When Pd2Ni4ZnCd5 (I4/mmm) (at 1.5 GPa) is calculated with DFT-PBEsol (remark: without LO-TO splitting), the highest phonon wavenumber at q = 0 (without LO–TO splitting) is 240 cm-1.
We ran HSE12 on Mg2BC2 (No. 139) (remark: without LO-TO splitting) and found that its highest phonon wavenumber at q = 0 (without LO–TO splitting) is 1498 cm-1.
When hafnium monosilicide (No. 63) is calculated with DFT-PBEsol (remark: without LO-TO splitting), the highest phonon wavenumber at q = 0 (without LO–TO splitting) is 420 cm-1.
We ran DFT-PBEsol on ZnScAsSe (No. 160) (remark: without LO-TO splitting) and found that its highest phonon wavenumber at q = 0 (without LO–TO splitting) is 274 cm-1.